Computed values

At the DFT (r2SCAN) level, trigonal In6P3BiSb2 (P3m1) shows a calculated band gap of 0.00 eV.
According to vdW-DF3-opt1, orthorhombic technetium platinum oxide TcPt3O6 (Cmmm) ((010) plane strained biaxially by -1.5%) has a calculated band gap of 0.00 eV.
At the MS2 level, cubic Hf-Au-Cu-In compound HfAuCuIn (F-43m) (fixed HfPdCuIn cell) shows a calculated band gap of 0.00 eV.
At the hybrid DFT (HSE06) level, orthorhombic Ba-Sn-Bi compound Ba2SnBi2 (Immm) shows a calculated band gap of 0.00 eV.
At the evGW0@PBEsol level, rhombohedral K3Ag3SbAs (R3m) (pressure: 1.5 GPa) shows a calculated band gap of 1.68 eV.
At the hybrid DFT (HSE06) level, tetragonal La-Ir-Zn compound LaIr2Zn2 (I4/mmm) (+5.4% shear deformation between [100] and [001]) shows a calculated band gap of 0.00 eV.
At the hybrid DFT (HSE06) level, Pb5HgSe3Te3 (P3m1) shows a calculated band gap of 0.85 eV.
According to DFT (PBEsol), trigonal W2Mo2SSe7 (P3m1) ((0001) plane strained biaxially by +0.5%) has a calculated band gap of 0.45 eV.
According to OFR2, LuFeGa5 (P4/mmm) has a calculated band gap of 0.00 eV.
At the hybrid DFT (HSE06) level, tetragonal Mn-Pt-Ni compound MnPt3Ni4 (P4/mmm) ((001) plane strained biaxially by +0.5%) (remark: not the ground state) shows a calculated band gap of 0.00 eV.
According to hybrid DFT (HSE06), A-type Gd2O3 (+5.4% shear deformation between [11-20] and [1-100]) (remark: doubtful: the k-points may have missed a band edge, or a crossing of bands) has a calculated band gap of 5.43 eV. As measured, unstrained Gd2O3 (Ia-3) has a band gap of 5.3 eV (approximate).
At the hybrid DFT (HSE06) level, trigonal sodium lead lanthanum bromide NaPbLaBr6 (P3) shows a calculated band gap of 4.32 eV.
At the DFT (PBEsol) level, hexagonal Ba2Zn2GeSn (P-6m2) (ε_[0001] = +3%, uniaxial) shows a calculated band gap of 0.00 eV.
According to r2SCAN+D3(BJ)-ATM, tetragonal Hf-Ti-In-Al compound HfTiIn4Al6 (I-42m) has a calculated band gap of 0.00 eV.
According to HSE06+D3(BJ), orthorhombic vanadium titanium rhenium sulfide V2TiReS8 (Pmm2) has a calculated band gap of 0.00 eV.
At the r2SCAN+rVV10 level, Ni3Ga (I4/mmm) shows a calculated band gap of 0.00 eV. As measured, Ni3Ga (Cu3Au type, Pm-3m) has a band gap of 0 eV (a metal, no gap).
According to hybrid DFT (HSE06), CaCdV2O7 (C2) has a calculated band gap of 4.61 eV.
At the hybrid DFT (HSE06) level, SnPb7Se4Te4 (Pm) (-0.8% biaxial strain in the (010) plane) shows a calculated band gap of 0.63 eV.
According to AM05, hexagonal thallium copper oxide TlCuO2 (P63/mmc) has a calculated band gap of 0.00 eV.
At the EV93 level, NbMo3Co3 (P-6m2) (-2.25% uniaxial strain along [11-20]) shows a calculated band gap of 0.00 eV.
At the DFT (PBEsol) level, W2TiSi2C5 (P3m1) shows a calculated band gap of 0.00 eV.
At the HSE12s level, monoclinic Pb4BiSbBr2 (P2/m) shows a calculated band gap of 0.00 eV.
According to rMS-RPBEl, tetragonal platinum sulfide Pt4S (P-421c) (pressure: 10 GPa) has a calculated band gap of 0.00 eV.
According to hybrid DFT (HSE06), monoclinic Zr2Ti2Si3GeTe4 (C2) has a calculated band gap of 0.00 eV.